Computed values

[HSE06] ZnCuAg4 in No. 12 (remark: without LO-TO splitting): highest zone-center phonon = 177 cm-1
[r²SCAN] ordered In0.5Al0.25Ga0.25Se in No. 1, -0.8% biaxial strain in the (001) plane (remark: without LO-TO splitting): highest zone-center phonon = 386 cm-1
[PBEsol] AlBAsSb in No. 25, -0.5% biaxial strain in the (001) plane (remark: without LO-TO splitting): highest zone-center phonon = 559 cm-1
[HSE06] BaSc2Y in No. 123 (remark: without LO-TO splitting): highest zone-center phonon = 177 cm-1
[PET-OMAD-S (machine-learned potential)] In4Ga3Sb2As5 in No. 160 (remark: without LO-TO splitting): highest zone-center phonon = 246 cm-1
[PET-OMat-S (machine-learned potential)] AgInSnS4 in No. 82 (remark: without LO-TO splitting): highest zone-center phonon = 322 cm-1
[r²SCAN] Y2Mn2CSi2 in No. 12, at 1.5 GPa (remark: without LO-TO splitting): highest zone-center phonon = 542 cm-1
[MACE-MPA-0 (machine-learned potential)] BaCuZn2Ga in No. 44 (remark: without LO-TO splitting): highest zone-center phonon = 172 cm-1